Computed values

According to GW (G₀W₀@LDA), trigonal AlGa2P3 (space group P3m1) (+2% biaxial strain in the (0001) plane) has a calculated band gap of 2.02 eV. Experiment gives AlScO3 (perovskite, Pnma) a density of 4.28 g/cm³. According to DFT-LDA, monoclinic AlScO3 (space group C2/m) has a lattice constant a of 10.86 Å, a lattice constant b of 2.963 Å, a lattice constant c of 6.495 Å, a density of 3.946 g/cm³, a mean distance to the nearest neighbour of 1.898 Å and a β of the conventional cell of 105.0 °. At the DFT (PBEsol) level, cubic PbRbI3 (space group Pm-3m) shows a hole mass (harmonic mean over directions) of 0.146 m_e. According to MACE-MPA-0+D3(BJ) (machine-learned potential), rhombohedral NbTaLi2O6 (space group R-3) (+1.5% uniaxial strain along [0001]) has an energy relative to the unstrained cell of 1.478 meV/atom and a uniaxial stress, positive in tension of 2.952 GPa. According to DFT (PBEsol), monoclinic SnHfS4 (space group Pc) (on the lattice of HfTiS4) has a mean distance to the nearest neighbour of 2.467 Å and a mean distance from the Sn site to its 7 nearest neighbours of 2.655 Å. According to PET-OMat-S (machine-learned potential), RuFeSi4 (space group P4/mmm) (remark: without LO-TO splitting) has a top optical phonon of 361 cm⁻¹. According to DFT (PBEsol), tetragonal VTiLa2O6 (space group P4/mmm) has a net moment of 0.14 μB per atom. At the rev-vdW-DF2 level, GeBi2Sb2Se7 (space group P3m1) shows a volume of 27.0 Å³ per atom.